- pristine m-HfO2(-111), ordered monolayer of the sulfonic acid C18H38O3S (R-SO3H → RSO3* + H*, R = octadecyl, H* on a surface anion), surface density 2.29 molecules per nm², 1 in each cell: BEEF-vdW on rev-vdW-DF2 geometries (remark: not checked against measurements) energy change per molecule on reaction of the gas with the uncoated surface (negative if energy is released) -3.86 eV
- clean copper (100) surface, ordered monolayer of the phosphonic acid C18H39O3P (R-PO(OH)2 → RPO3H* + ½ H2, R = octadecyl), surface density 3.94 molecules per nm², 1 in each cell: rev-vdW-DF2 (remark: not checked against measurements) energy change per molecule on reaction of the gas with the uncoated surface (negative if energy is released) -3.06 eV, ΔE_rxn per unit area (vs uncoated surface + gas, negative if exothermic) -12.1 eV/nm², substrate work function before coating 4.86 eV
- bare Cu2O(111), ordered monolayer of the sulfonic acid C18H38O3S (R-SO3H → RSO3* + H*, R = octadecyl, H* on a surface anion), 3.23 molecules per nm², 1 per cell: rev-vdW-DF2 (remark: not checked against measurements; a non-stoichiometric surface may be more stable; includes a rearrangement of the surface) energy change per molecule on reaction of the gas with the uncoated surface (negative if energy is released) -3.44 eV, ΔE_rxn per unit area (vs uncoated surface + gas, negative if exothermic) -11.1 eV/nm²
- bare (0001)-oriented α-Al2O3 substrate, ordered monolayer of the sulfonic acid C6H6O3S (R-SO3H → RSO3* + H*, R = phenyl, H* on a surface anion), surface density 3.41 molecules per nm², 2 in each cell: r2SCAN+rVV10 on rev-vdW-DF2 geometries (remark: not checked against measurements) energy change per molecule on reaction of the gas with the uncoated surface (negative if energy is released) -3.21 eV
- bare W(110), ordered monolayer of the amine C4H11N (R-NH2 → RNH2*, R = butyl), 3.54 molecules per nm², 1 per cell: r2SCAN+rVV10 on rev-vdW-DF2 geometries (remark: not checked against measurements) energy change per molecule on reaction of the gas with the uncoated surface (negative if energy is released) -1.55 eV, substrate work function before coating 5.01 eV
- clean molybdenum (110) surface, ordered monolayer of the thiol C12H10S (R-SH → RS* + ½ H2, R = biphenyl-4-yl), surface density 4.77 molecules per nm², 2 in each cell: r2SCAN+rVV10 on rev-vdW-DF2 geometries (remark: not checked against measurements) energy change per molecule on reaction of the gas with the uncoated surface (negative if energy is released) -3.40 eV, substrate work function before coating 4.76 eV
- unfunctionalized TiN(100), ordered monolayer of the thiol C11H24OS (R-SH → RS* + ½ H2, R = 11-hydroxyundecyl), surface density 3.74 molecules per nm², 1 in each cell: optB88-vdW on rev-vdW-DF2 geometries (remark: not checked against measurements) energy change per molecule on reaction of the gas with the uncoated surface (negative if energy is released) -2.56 eV
- TiO2 (anatase, (101) surface, no adsorbates), ordered monolayer of the thiol C11H22S (R-SH → RS* + H*, R = undec-10-enyl, H* on a surface anion), surface density 5.17 molecules per nm², 2 in each cell: rev-vdW-DF2 (remark: not checked against measurements; protons moved, so the layer isn't quite the equation's product) energy change per molecule on reaction of the gas with the uncoated surface (negative if energy is released) -1.51 eV, ΔE_rxn per unit area (vs uncoated surface + gas, negative if exothermic) -7.8 eV/nm²
- bare monoclinic WO3(001), ordered monolayer of the amine C6H7N (R-NH2 → RNH2*, R = phenyl), 1.84 molecules per nm², 1 per cell: BEEF-vdW on rev-vdW-DF2 geometries (remark: not checked against measurements) energy change per molecule on reaction of the gas with the uncoated surface (negative if energy is released) -1.04 eV
- clean ruthenium (0001) surface, ordered monolayer of the sulfonic acid C12H26O3S (R-SO3H → RSO3* + ½ H2, R = dodecyl), surface density 3.97 molecules per nm², 1 in each cell: BEEF-vdW on rev-vdW-DF2 geometries (remark: not checked against measurements) energy change per molecule on reaction of the gas with the uncoated surface (negative if energy is released) -2.12 eV, substrate work function before coating 5.23 eV
- H-passivated Si(111) surface with one H per top-layer Si, ordered monolayer of the alkene C6H12 (Si-H* + R-CH=CH2 → Si-CH2CH2R*, R = butyl), surface density 3.91 molecules per nm², 2 in each cell: BEEF-vdW on rev-vdW-DF2 geometries (remark: not checked against measurements) energy change per molecule on reaction of the gas with the uncoated surface (negative if energy is released) -1.39 eV